DFT results

formula & space group & system & theory & remark & result \\
\hline
TiMoHfO6 & P3m1 & - & DFT-PBEsol & - & net magnetic moment 0.22 μB per atom \\
delafossite CuAlO2 & R-3m & -0.8% biaxial strain in the (0001) plane & PET-OMat-S (machine-learned potential) & - & energy relative to the unstrained cell 1.358 meV/atom; mean in-plane stress, positive in tension -2.732 GPa \\
HfSi2N4 & P21/m & - & DFT-PBE & doubtful & hole mass (harmonic mean over directions) 1.593 m_e \\
Cr3B4 & Immm & +1% biaxial strain parallel to (001) & PET-MAD-S 1.6 (machine-learned potential) & - & energy relative to the unstrained cell 2.809 meV/atom; mean in-plane stress, positive in tension 5.720 GPa \\
PSe & P-3m1 & +1.5% uniaxial strain along [11-20] & PET-OMat-S+D3(BJ) (machine-learned potential) & - & energy relative to the unstrained cell 0.742 meV/atom; uniaxial stress, positive in tension 0.863 GPa \\
TiSiC2 & P3m1 & +2% biaxial strain parallel to (0001) & DFT (LDA) & - & volume 11.3 Å³ per atom \\
lead sulfide & - & 2D slab, constrained to the PbSe lattice & DFT-HSE06 & - & electron affinity 2.82 eV \\
PbGe5 & P21 & - & PET-MAD-S 1.6 (machine-learned potential) & - & bulk modulus 48 GPa \\
In6P4AsSb & Cm & - & DFT-PBE & - & formation energy -0.19 eV per atom \\
ZrSe & P63/mmc & - & DFT-r2SCAN & - & density of states within about 0.2 eV of the Fermi level 0.310 states/eV per atom; mean Fermi velocity 4.631 10⁵ m/s \\
Bi2Sb2Se3Te3 & Cm & -3% [010] uniaxial strain & PBE+D3(BJ) & - & energy relative to the unstrained cell 4.916 meV/atom; uniaxial stress, positive in tension -1.778 GPa \\
NbInP2I2 & P2/m & under 3 GPa pressure & PBE+D3(BJ) & - & volume 24.1 Å³ per atom \\